Calculated properties

r²SCAN+rVV10 gives the etch step (*Si)(*SiH)SiCl2 + HCl(g) → (*SiH)SiCl3 + *SiH (HCl breaking the Si-Si back bond; once the site has reacted with 1 HCl) on hydrogen-terminated silicon (110) with one Si-H bond per top-layer atom (1.25 nm² surface cell) a length of the new Si-Cl bond in the product of 2.05 Å and a length of the new Si-H bond in the product of 1.49 Å.
r²SCAN+rVV10 predicts that the etch step (*O)2Si(OH)2 + HCl(g) → (*O)2SiCl(OH) + H2O(g) (HCl replacing OH) on amorphous SiO₂ surface bearing 4.1 OH per square nanometre (site with one Si atom initially bonded to four O atoms (1.60, 1.63, 1.64, 1.64 Å), 1.45 nm² surface cell) (remark: one patch of a glass that a learned potential made; one site of one small amorphous model; the surface is metastable, as it has a lower form) has a length of the new Si-Cl bond in the product of 2.02 Å.